First-principles data

- TaNi6In (P4/mmm): LDA density of states N(E) averaged over approximately E$_F$ ± 0.2 eV 0.164 states/eV per atom
- Au$_8$WHf (Cmmm): HSE03 density of states N(E) averaged over approximately E$_F$ ± 0.2 eV 0.397 states/eV per atom
- famatinite (Cu$_3$SbS$_4$), +1.6% isotropic strain within the (100) plane: r2SCAN density of states N(E) averaged over approximately E$_F$ ± 0.2 eV 0.158 states/eV per atom, energy relative to the unstrained structure 2.506 meV atom⁻¹, average in-plane normal stress (+ tensile, − compressive) 1.282 GPa
- AuZrCl$_6$ (P$\bar{1}$), -1% isotropic strain within the (010) plane: HSE06+D3(BJ) density of states N(E) averaged over approximately E$_F$ ± 0.2 eV 0.516 states/eV per atom, energy relative to the unstrained structure 1.198 meV atom⁻¹, average in-plane normal stress (+ tensile, − compressive) -0.789 GPa
- ZnAuYLa (F$\bar{4}$3m): LDA density of states N(E) averaged over approximately E$_F$ ± 0.2 eV 0.887 states/eV per atom, average v$_F$ 3.838 10⁵ m/s
- NiIr (Pm$\bar{3}$m): vdW-DF2 density of states N(E) averaged over approximately E$_F$ ± 0.2 eV 1.500 states/eV per atom, average v$_F$ 3.531 10⁵ m/s, stiffness matrix element C11 192.7 GPa, stiffness matrix element C12 214.8 GPa, stiffness matrix element C44 146.0 GPa
- NbTiS$_3$Se (Cm): MN15-L density of states N(E) averaged over approximately E$_F$ ± 0.2 eV 0.402 states/eV per atom
- Fe2PtPd (P4/mmm), +2.4% biaxial strain in the (001) plane: HLE17 density of states N(E) averaged over approximately E$_F$ ± 0.2 eV 0.864 states/eV per atom, average v$_F$ 3.558 10⁵ m/s, degree of spin polarisation around E$_F$ -77.03 %, largest atomic spin magnetic moment 3.183 μ_B
- In$_2$ZnLaMg (I4mm): AM05 density of states N(E) averaged over approximately E$_F$ ± 0.2 eV 0.291 states/eV per atom
- Pb$_4$SbBiO (I4mm): PBEsol density of states N(E) averaged over approximately E$_F$ ± 0.2 eV 0.225 states/eV per atom
- Zn$_3$AuPd$_2$ (P4/mmm), at 10 GPa: AM05 density of states N(E) averaged over approximately E$_F$ ± 0.2 eV 0.285 states/eV per atom
- TiSc$_2$O (P6$_3$/mmc): LDA density of states N(E) averaged over approximately E$_F$ ± 0.2 eV 0.862 states/eV per atom
- Al$_2$CuBa (R$\bar{3}$m): HSE12s density of states N(E) averaged over approximately E$_F$ ± 0.2 eV 0.641 states/eV per atom, average v$_F$ 4.897 10⁵ m/s
- V$_2$MoB$_6$ (P6/mmm): PBEsol density of states N(E) averaged over approximately E$_F$ ± 0.2 eV 0.402 states/eV per atom, shear modulus (VRH average) 220.4 GPa, polycrystalline Young's modulus (Hill) 534.2 GPa, stiffness matrix element C11 661.8 GPa, stiffness matrix element C12 140.9 GPa, stiffness matrix element C13 177.1 GPa
- PdNiCuIn (I-4m2): rMS-RPBEl density of states N(E) averaged over approximately E$_F$ ± 0.2 eV 0.342 states/eV per atom, average v$_F$ 7.540 10⁵ m/s
- TaWTi (Amm2), on the lattice of TaWMo: r2SCAN density of states N(E) averaged over approximately E$_F$ ± 0.2 eV 1.051 states/eV per atom, intraband plasma frequency ω$_p$ (isotropic average) 5.569 eV, ρ$_{0λ}$ averaged over transport directions 7.311 10⁻¹⁶ Ω m²